Calculated properties

Ba2LaTaO6 in C2/m, (010) surface, 6.1 Å film / HSE06@PBE / calculated smallest direct gap 3.708 eV